Simulation summary

NaLuTe2 in P-3m1 by r2SCAN shifted to the HSE06 gap+SOC => ordinary-ray index of refraction at a wavelength of 589 nm 3.03, c-axis refractive index at 589 nm 2.71